formula; space group; case; observed; theory; total magnetic moment per atom [μB per atom]
MnZn2O3; Cm; -; -; DFT-LDA; 0.00
Mn₂FePtNi₄; No. 25; +3% biaxial strain in the (010) plane, other dimensions held; -; GGA-PBEsol; 1.39
Ba2Mn2OSe2F2; I4/mmm; spins alternating (101) planes; -; LDA+U; 0.00
CoPtCu; P3m1; -; -; SCAN; 0.71
spinel nickel chromite; No. 227; -; saturation moment per atom = 0.0471 μB (spinel, 4 K); rSCAN; 0.57
MnSe; Fm-3m; on the lattice of MnS; -; GGA-PBE; 2.10
tau-boride Ti₂Co₂₁B₆; -; -; -; GGA-PBE; 0.67
FeBiI; Pmn21; -2.25% uniaxial strain along [001]; -; GGA-PBEsol; 0.53
Sr₃Fe₂MoO₉; No. 12; -; -; PBE+U; 0.33
SrCoNiF₇; No. 5; -; -; r2SCAN meta-GGA; 0.00
Ru3Co; Pmm2; -; -; LAK; 0.36
V2WMoS8; P-6m2; -; -; rev-vdW-DF2; 0.12
KTlCr₂F₆; No. 225; -; -; GGA-PBEsol; 0.80
LaNi₄Cu; No. 187; -; -; r2SCAN meta-GGA; 0.16
Ti₃FeSi₄; No. 146; -; -; optB88-vdW; 0.07
Ti₂RuFeO₆; No. 146; -; -; RPBE; 0.40